crystal & space group & measured & method & result \\
\hline
LiMgAl2 & Fm-3m & - & r2SCAN meta-GGA & mass density 1.99 g/cc; E_coh 2.60 eV/atom; total density of states (TDOS) at E_F 0.356 per eV per atom \\
stannite Cu2HgSiTe4 & I-42m & density = 6.5416 g/cm³ (tetragonal, calculated from X-ray cell) & r2SCAN+rVV10 & mass density 6.53 g/cc; energy relative to the most stable decomposition products 0 meV/atom; E_coh 3.11 eV/atom \\